{"formula": "wurtzite AlN with Ca on 16.7% of the cation sites and Ti on 16.7% of the cation sites", "case": "(0001) film at -2% biaxial strain, one quasi-random Al32Ca8Ti8N48 cell", "xc": "DFT (LDA)", "remark": "the same calculation in r2SCAN+rVV10 missed its lab check", "thickness coupling coefficient kt² [%]": 5.4}
{"formula": "wurtzite GaN with Gd on 33.3% of the cation sites", "case": "stress-free, one quasi-random Ga32Gd16N48 cell", "xc": "r²SCAN+rVV10", "remark": "not checked against measurements", "thickness coupling coefficient kt² [%]": 7.8}
{"formula": "wurtzite AlN with Ca on 8.33% of the cation sites and Ta on 4.17% of the cation sites", "case": "stress-free, one quasi-random Al42Ca4Ta2N48 cell", "xc": "hybrid DFT (HSE06)", "remark": "the same calculation in r2SCAN+rVV10 missed its lab check", "thickness coupling coefficient kt² [%]": 9.6}
{"formula": "wurtzite Al0.75Sc0.25N with silicon substituted on 12.5% of cation sites and a compensating cation-vacancy concentration of 4.17% of cation sites", "case": "stress-free, one quasi-random Al28Sc12Si6N48 cell", "xc": "DFT (LDA)", "remark": "the same calculation in r2SCAN+rVV10 missed its lab check", "thickness coupling coefficient kt² [%]": 17.2}